trigonal Mo₃S₇TeZr [P3m1, #156]; rev-vdW-DF2; formation energy from the elements -1.0 eV per atom